Simulation summary

At the DFT (PBEsol) level, WHfNbO6 [P312] shows a mass per unit volume of 8.922 g/cm^3, a lattice parameter a of 5.170 angstrom, a unit-cell parameter c of 4.432 angstrom and a Nb-site bond length averaged over the 6 nearest neighbours of 2.059 angstrom.
At the r2SCAN meta-GGA level, Al3BP4 [R3m, no. 160] shows a mass per unit volume of 2.432 g/cm^3, an average nearest-neighbor distance of 2.221 angstrom, a lattice parameter a of 3.718 angstrom, a unit-cell parameter c of 36.91 angstrom and an avg. 1NN shell distance (P site) of 2.282 angstrom.
According to r2SCAN+rVV10, W2SSe3 [P3m1, no. 156] has a mass per unit volume of 8.816 g/cm^3, an average nearest-neighbor distance of 2.491 angstrom and a mean Se–neighbor distance (3 nearest neighbors) of 2.526 angstrom.
According to r2SCAN meta-GGA, CdZrZnSn intermetallic [Pmmm, no. 47] has a mass per unit volume of 8.117 g/cm^3, an average nearest-neighbor distance of 3.000 angstrom, a lattice parameter a of 4.215 angstrom, a cell length b of 4.272 angstrom, a unit-cell parameter c of 4.406 angstrom and a Cd-site bond length averaged over the 12 nearest neighbours of 3.039 angstrom.
According to r2SCAN meta-GGA, Cu2InFeSe4 (copper indium iron selenide) [I-42m, no. 121] has a mass per unit volume of 5.567 g/cm^3, an average nearest-neighbor distance of 2.436 angstrom, a lattice parameter a of 5.710 angstrom, a unit-cell parameter c of 11.23 angstrom and a Fe-site bond length averaged over the 4 nearest neighbours of 2.411 angstrom.
According to HSE06 hybrid DFT, Ba2TiZrO6 [Amm2] has a mass per unit volume of 6.058 g/cm^3, an average nearest-neighbor distance of 2.121 angstrom, a lattice parameter a of 8.084 angstrom, a cell length b of 5.859 angstrom, a unit-cell parameter c of 5.900 angstrom and a Zr-site bond length averaged over the 6 nearest neighbours of 2.091 angstrom.
At the r2SCAN meta-GGA level, W4Cu3 intermetallic [P6/mmm, no. 191] shows a mass per unit volume of 15.84 g/cm^3, an average nearest-neighbor distance of 2.491 angstrom, a lattice parameter a of 4.778 angstrom, a unit-cell parameter c of 4.910 angstrom and an avg. 1NN shell distance (W site) of 2.840 angstrom.
According to DFT (PBEsol), ZnMg3SeTe3 [Cm, no. 8] has a mass per unit volume of 4.134 g/cm^3, an average nearest-neighbor distance of 2.621 angstrom, a lattice parameter a of 14.61 angstrom, a cell length b of 4.392 angstrom, a unit-cell parameter c of 7.617 angstrom and a conventional unit-cell parameter β of 99.64 degrees.
At the r2SCAN meta-GGA level, ZnHfAs2 (zinc hafnium arsenide) [R-3m, no. 166] shows a mass per unit volume of 8.295 g/cm^3, an average nearest-neighbor distance of 2.692 angstrom, a lattice parameter a of 3.806 angstrom, a unit-cell parameter c of 18.85 angstrom and a Zn-site bond length averaged over the 6 nearest neighbours of 2.683 angstrom.
At the r2SCAN+rVV10 level, Hg4Si3GeTe4 [P3m1, no. 156] shows a mass per unit volume of 7.990 g/cm^3, an average nearest-neighbor distance of 2.783 angstrom, a lattice parameter a of 8.063 angstrom, a mean Ge–neighbor distance (6 nearest neighbors) of 2.868 angstrom and a mean Si–neighbor distance (6 nearest neighbors) of 2.796 angstrom.
According to r2SCAN meta-GGA, YLu3Co4 intermetallic [Cm, no. 8] has a mass per unit volume of 9.370 g/cm^3, an average nearest-neighbor distance of 2.502 angstrom, a lattice parameter a of 8.028 angstrom, a cell length b of 7.589 angstrom, a unit-cell parameter c of 5.333 angstrom and a conventional unit-cell parameter β of 112.1 degrees.
According to DFT (PBEsol), In2BrCl [Pm, no. 6] has a mass per unit volume of 4.937 g/cm^3, an average nearest-neighbor distance of 2.897 angstrom, a mean Cl–neighbor distance (5 nearest neighbors) of 3.108 angstrom and a mean Br–neighbor distance (5 nearest neighbors) of 3.118 angstrom.
According to r2SCAN meta-GGA, In2Au3Sb5 (indium gold antimonide) [R3m, no. 160] has a mass per unit volume of 7.582 g/cm^3, an average nearest-neighbor distance of 2.703 angstrom, a lattice parameter a of 4.478 angstrom, a unit-cell parameter c of 54.09 angstrom and an Au-site bond length averaged over the 4 nearest neighbours of 2.681 angstrom.
At the r2SCAN meta-GGA level, Ta2GeB [P63/mmc] shows a mass per unit volume of 12.60 g/cm^3, an average nearest-neighbor distance of 2.368 angstrom, a lattice parameter a of 3.285 angstrom, a unit-cell parameter c of 12.57 angstrom and a Ge-site bond length averaged over the 12 nearest neighbours of 2.990 angstrom.
According to r2SCAN meta-GGA, β-LiAl [Fd-3m] (+1.5% biaxial strain in the (110) plane) has a mass per unit volume of 1.721 g/cm^3, an average nearest-neighbor distance of 2.751 angstrom, a smallest first-neighbour distance of aluminum of 2.752 angstrom, a distance from aluminum to the furthest atom in its first coordination sphere of 2.789 angstrom and a perpendicular strain ε⊥ along the (110) normal of -0.378 %. Measurements on unstrained LiAl (δ, cubic, Fd-3m) find a density of 1.725 g/cm³.
At the HSE06 hybrid DFT level, AuCNS [R3m, no. 160] shows a mass per unit volume of 4.823 g/cm^3, an average nearest-neighbor distance of 1.527 angstrom, a lattice parameter a of 4.185 angstrom, a unit-cell parameter c of 17.37 angstrom and an avg. 1NN shell distance (Au site) of 2.135 angstrom.